DFT results

According to PBEsol, Al4InNPAs3 (space group Cm) has a polycrystalline shear modulus in the Voigt-Reuss-Hill approximation of 42.22 GPa, a Young's modulus E in the Hill approximation of 108.2 GPa, a Poisson's ratio (Voigt–Reuss–Hill average) of 0.282, a Vickers hardness predicted by an empirical model of 6.375 GPa and a longitudinal sound speed in the polycrystalline material of 5.886 km s⁻¹.
According to MACE-MPA-0 (machine-learned potential), BaAg2Sn3 (space group P6/mmm) has a polycrystalline shear modulus in the Voigt-Reuss-Hill approximation of 13.42 GPa, a Young's modulus E in the Hill approximation of 36.12 GPa, a C11 of 57.17 GPa, a C12 of 27.32 GPa, a C13 of 28.46 GPa and a C33 of 72.01 GPa.
At the SevenNet-0 (machine-learned potential) level, Hf2OSe (space group P6_3/mmc) (remark: doubtful: it relaxed to a cell whose proportions differ from the given one's by over 8%) shows a polycrystalline shear modulus in the Voigt-Reuss-Hill approximation of 66.25 GPa, a Young's modulus E in the Hill approximation of 177.1 GPa, a C11 of 236.0 GPa, a C12 of 98.34 GPa, a C13 of 183.3 GPa and a C33 of 363.4 GPa.
At the PET-OMAD-S (machine-learned potential) level, MgAu2Al (space group P4/mmm) shows a polycrystalline shear modulus in the Voigt-Reuss-Hill approximation of 27.13 GPa, a Young's modulus E in the Hill approximation of 74.91 GPa, a C11 of 162.2 GPa, a C12 of 55.75 GPa, a C13 of 97.19 GPa and a C33 of 116.3 GPa.
At the PBEsol level, Li2HgSiSe2Te2 (space group Fmm2) shows a polycrystalline shear modulus in the Voigt-Reuss-Hill approximation of 12.05 GPa, a Young's modulus E in the Hill approximation of 32.09 GPa, a Poisson's ratio (Voigt–Reuss–Hill average) of 0.332, a longitudinal sound speed in the polycrystalline material of 3.051 km s⁻¹ and a shear sound speed (polycrystalline) of 1.531 km s⁻¹.
According to PET-OMAD-S (machine-learned potential), Mo2GaC (space group P-6m2) has a polycrystalline shear modulus in the Voigt-Reuss-Hill approximation of 117.7 GPa, a Young's modulus E in the Hill approximation of 298.2 GPa, a C11 of 349.8 GPa, a C12 of 161.2 GPa, a C13 of 122.7 GPa and a C33 of 402.0 GPa.
At the SevenNet-0 (machine-learned potential) level, V6RhPd (space group Pm-3) shows a polycrystalline shear modulus in the Voigt-Reuss-Hill approximation of 40.70 GPa, a Young's modulus E in the Hill approximation of 114.9 GPa, a C11 of 258.5 GPa, a C12 of 195.6 GPa, a C44 of 48.39 GPa and a Poisson's ratio (Voigt–Reuss–Hill average) of 0.412.
According to PET-OMat-S (machine-learned potential), NbV2Si (space group Ama2) has a polycrystalline shear modulus in the Voigt-Reuss-Hill approximation of 57.15 GPa, a Young's modulus E in the Hill approximation of 154.3 GPa, a Poisson's ratio (Voigt–Reuss–Hill average) of 0.350, a longitudinal sound speed in the polycrystalline material of 6.212 km s⁻¹, a shear sound speed (polycrystalline) of 2.983 km s⁻¹ and a θD^el of 410.4 K.
At the PET-MAD-S 1.6 (machine-learned potential) level, VRuPtPd (space group Pmmm) shows a polycrystalline shear modulus in the Voigt-Reuss-Hill approximation of 127.4 GPa, a Young's modulus E in the Hill approximation of 324.2 GPa, a Poisson's ratio (Voigt–Reuss–Hill average) of 0.273, a longitudinal sound speed in the polycrystalline material of 5.511 km s⁻¹, a shear sound speed (polycrystalline) of 3.082 km s⁻¹ and a θD^el of 423.4 K.
At the SevenNet-0 (machine-learned potential) level, RbYIn2F6 (space group R3) shows a polycrystalline shear modulus in the Voigt-Reuss-Hill approximation of 6.72 GPa, a Young's modulus E in the Hill approximation of 16.79 GPa, a C11 of 29.37 GPa, a C12 of 14.71 GPa, a C13 of 7.89 GPa and a C33 of 8.10 GPa.
According to SevenNet-l3i5 (machine-learned potential), AuPbAs (space group P3m1) has a polycrystalline shear modulus in the Voigt-Reuss-Hill approximation of 6.44 GPa, a Young's modulus E in the Hill approximation of 18.57 GPa, a C11 of 78.46 GPa, a C12 of 49.92 GPa, a C13 of 44.77 GPa and a C33 of 53.74 GPa.
At the PBEsol level, Li2Ca2BrCl5 (space group P1) shows a polycrystalline shear modulus in the Voigt-Reuss-Hill approximation of 12.30 GPa, a Young's modulus E in the Hill approximation of 31.99 GPa, a max. Γ phonon freq. (computed cell) of 290.4 cm^-1, a mixing energy relative to LiCaCl3 and LiCaBr3 in the R3c structure of 3.158 meV per atom, a Poisson's ratio (Voigt–Reuss–Hill average) of 0.300 and a longitudinal sound speed in the polycrystalline material of 4.156 km s⁻¹.
At the PET-OMAD-S (machine-learned potential) level, Ga2Al3P3Bi2 (space group Imm2) shows a polycrystalline shear modulus in the Voigt-Reuss-Hill approximation of 31.63 GPa, a Young's modulus E in the Hill approximation of 80.63 GPa, a Poisson's ratio (Voigt–Reuss–Hill average) of 0.275, a longitudinal sound speed in the polycrystalline material of 4.499 km s⁻¹, a shear sound speed (polycrystalline) of 2.507 km s⁻¹ and a θD^el of 287.6 K.
According to SevenNet-0 (machine-learned potential), In3NPAs (space group P3m1) has a polycrystalline shear modulus in the Voigt-Reuss-Hill approximation of 18.26 GPa, a Young's modulus E in the Hill approximation of 49.71 GPa, a C11 of 93.15 GPa, a C12 of 53.43 GPa, a C13 of 37.46 GPa and a C33 of 95.95 GPa.
According to PET-OMat-S (machine-learned potential), CaMgLaGa (space group F-43m) has a polycrystalline shear modulus in the Voigt-Reuss-Hill approximation of 20.51 GPa, a Young's modulus E in the Hill approximation of 51.63 GPa, a C11 of 50.29 GPa, a C12 of 28.31 GPa, a C44 of 31.12 GPa and a Poisson's ratio (Voigt–Reuss–Hill average) of 0.259.
At the PET-OMat-S (machine-learned potential) level, LuInW2O8 (space group P-3m1) shows a polycrystalline shear modulus in the Voigt-Reuss-Hill approximation of 13.48 GPa, a Young's modulus E in the Hill approximation of 35.14 GPa, a C11 of 75.01 GPa, a C12 of 36.45 GPa, a C13 of 14.34 GPa and a C33 of 29.21 GPa.
At the PET-MAD-S 1.6 (machine-learned potential) level, HfZr4Ga (space group P4/mmm) shows a polycrystalline shear modulus in the Voigt-Reuss-Hill approximation of 19.70 GPa, a Young's modulus E in the Hill approximation of 54.79 GPa, a C11 of 130.3 GPa, a C12 of 37.09 GPa, a C13 of 77.71 GPa and a C33 of 109.9 GPa.
At the MACE-MPA-0 (machine-learned potential) level, Mg2Rh4GaSi (space group P4/mmm) shows a polycrystalline shear modulus in the Voigt-Reuss-Hill approximation of 79.30 GPa, a Young's modulus E in the Hill approximation of 205.8 GPa, a C11 of 279.1 GPa, a C12 of 113.5 GPa, a C13 of 119.3 GPa and a C33 of 260.8 GPa.
At the PET-OMAD-S (machine-learned potential) level, BeAg2TiS4 (space group I-42m) shows a polycrystalline shear modulus in the Voigt-Reuss-Hill approximation of 18.23 GPa, a Young's modulus E in the Hill approximation of 50.63 GPa, a C11 of 93.04 GPa, a C12 of 67.36 GPa, a C13 of 65.88 GPa and a C33 of 96.82 GPa.
At the MACE-MPA-0 (machine-learned potential) level, Ni2VPO7 (space group Cm) shows a polycrystalline shear modulus in the Voigt-Reuss-Hill approximation of 58.58 GPa, a Young's modulus E in the Hill approximation of 152.5 GPa, a Poisson's ratio (Voigt–Reuss–Hill average) of 0.302, a longitudinal sound speed in the polycrystalline material of 7.103 km s⁻¹, a shear sound speed (polycrystalline) of 3.784 km s⁻¹ and a θD^el of 557.9 K.
According to PET-MAD-S 1.6 (machine-learned potential), RbKPdBr3Cl (space group Pm) has a polycrystalline shear modulus in the Voigt-Reuss-Hill approximation of 7.77 GPa, a Young's modulus E in the Hill approximation of 19.27 GPa, a max. Γ phonon freq. (computed cell) of 292.9 cm^-1, a mixing energy relative to RbKPdBr4 and RbKPdCl4 in the Pmmm structure of -0.025 meV per atom, a Poisson's ratio (Voigt–Reuss–Hill average) of 0.241 and a longitudinal sound speed in the polycrystalline material of 2.549 km s⁻¹.
According to PBEsol, Cd5HgSe2Te4 (space group C2) has a polycrystalline shear modulus in the Voigt-Reuss-Hill approximation of 14.25 GPa, a Young's modulus E in the Hill approximation of 38.61 GPa, a max. Γ phonon freq. (computed cell) of 171.6 cm^-1, a mixing energy relative to Hg3SeTe2 and Cd3SeTe2 in the I-4m2 structure of 5.197 meV per atom, a Poisson's ratio (Voigt–Reuss–Hill average) of 0.355 and a longitudinal sound speed in the polycrystalline material of 3.206 km s⁻¹.
At the PET-OMAD-S (machine-learned potential) level, Hf2CSi (space group P63/mmc) shows a polycrystalline shear modulus in the Voigt-Reuss-Hill approximation of 98.72 GPa, a Young's modulus E in the Hill approximation of 245.7 GPa, a C11 of 260.3 GPa, a C12 of 91.64 GPa, a C13 of 115.9 GPa and a C33 of 279.7 GPa.
According to MACE-MPA-0 (machine-learned potential), half-Heusler HfIrAs has a polycrystalline shear modulus in the Voigt-Reuss-Hill approximation of 57.40 GPa, a Young's modulus E in the Hill approximation of 155.9 GPa, a C11 of 256.1 GPa, a C12 of 146.5 GPa, a C44 of 59.20 GPa and a Poisson's ratio (Voigt–Reuss–Hill average) of 0.358.
At the PBEsol level, Ag2In2Zr2Te5Se (space group Pm) shows a polycrystalline shear modulus in the Voigt-Reuss-Hill approximation of 18.27 GPa, a Young's modulus E in the Hill approximation of 45.99 GPa, a max. Γ phonon freq. (computed cell) of 209.0 cm^-1, a mixing energy relative to AgInZrTe3 and AgInZrSe3 in the P21/m structure of 4.798 meV per atom, a Poisson's ratio (Voigt–Reuss–Hill average) of 0.258 and a longitudinal sound speed in the polycrystalline material of 2.872 km s⁻¹.
According to PET-OMat-S (machine-learned potential), HfW5Ga2 (space group P-4m2) has a polycrystalline shear modulus in the Voigt-Reuss-Hill approximation of 97.37 GPa, a Young's modulus E in the Hill approximation of 253.2 GPa, a C11 of 396.4 GPa, a C12 of 125.4 GPa, a C13 of 119.1 GPa and a C33 of 379.4 GPa.
At the PET-OMAD-S (machine-learned potential) level, Hf2PdPt5 (space group I4/mmm) shows a polycrystalline shear modulus in the Voigt-Reuss-Hill approximation of 108.8 GPa, a Young's modulus E in the Hill approximation of 280.4 GPa, a max. Γ phonon freq. (computed cell) of 185.4 cm^-1, a mixing energy relative to HfPd3 and HfPt3 in the Pm-3m structure of -12.76 meV per atom, a Poisson's ratio (Voigt–Reuss–Hill average) of 0.288 and a longitudinal sound speed in the polycrystalline material of 4.391 km s⁻¹.
At the MACE-MPA-0 (machine-learned potential) level, CuAlGaO4 (space group Imma) shows a polycrystalline shear modulus in the Voigt-Reuss-Hill approximation of 59.98 GPa, a Young's modulus E in the Hill approximation of 160.1 GPa, a max. Γ phonon freq. (computed cell) of 631.4 cm^-1, a Poisson's ratio (Voigt–Reuss–Hill average) of 0.335, a longitudinal sound speed in the polycrystalline material of 6.806 km s⁻¹ and a shear sound speed (polycrystalline) of 3.393 km s⁻¹.
At the PET-OMat-S (machine-learned potential) level, Pb4SSe2Te (space group Cmmm) shows a polycrystalline shear modulus in the Voigt-Reuss-Hill approximation of 21.71 GPa, a Young's modulus E in the Hill approximation of 56.05 GPa, a Poisson's ratio (Voigt–Reuss–Hill average) of 0.291, a longitudinal sound speed in the polycrystalline material of 3.072 km s⁻¹, a shear sound speed (polycrystalline) of 1.668 km s⁻¹ and a θD^el of 177.3 K.
At the MACE-MPA-0 (machine-learned potential) level, Hf3NbRu2 (space group I-4m2) shows a polycrystalline shear modulus in the Voigt-Reuss-Hill approximation of 56.23 GPa, a Young's modulus E in the Hill approximation of 151.4 GPa, a max. Γ phonon freq. (computed cell) of 183.8 cm^-1, a mixing energy relative to Hf2Ru and Nb2Ru in the P4/mmm structure of 27.34 meV per atom, a Poisson's ratio (Voigt–Reuss–Hill average) of 0.346 and a longitudinal sound speed in the polycrystalline material of 4.350 km s⁻¹.
At the PET-OMat-S (machine-learned potential) level, TaVAu10 (space group Imm2) (remark: not the ground state) shows a polycrystalline shear modulus in the Voigt-Reuss-Hill approximation of 38.69 GPa, a Young's modulus E in the Hill approximation of 106.7 GPa, a max. Γ phonon freq. (computed cell) of 177.2 cm^-1, a mixing energy relative to TaAu5 and VAu5 in the P-62m structure of 7.344 meV per atom, a Poisson's ratio (Voigt–Reuss–Hill average) of 0.378 and a longitudinal sound speed in the polycrystalline material of 3.368 km s⁻¹.
According to HSE06, Al3BAs3Sb (space group P3m1) has a polycrystalline shear modulus in the Voigt-Reuss-Hill approximation of 40.95 GPa, a Young's modulus E in the Hill approximation of 103.8 GPa, a C11 of 122.6 GPa, a C12 of 49.53 GPa, a C13 of 37.09 GPa and a C33 of 184.8 GPa.